* Si, H(i)-Au(Si) complex, charge 0, spin 1, about Cs symmetry, nucleus: Au with 1 H at 1.71 Å and 4 Si at 2.36 to 2.55 Å, part of the defect and with the most spin: r2SCAN on HSE06 geometries (remark: transition-metal guests' couplings missed their lab check; the ground state is unsure; the orbital term is left out, and may be large) isotropic hyperfine parameter a for ¹⁹⁷Au -34.4 MHz, dipolar part T of the ¹⁹⁷Au hyperfine coupling (A∥ = a_iso + 2T) -8.46 MHz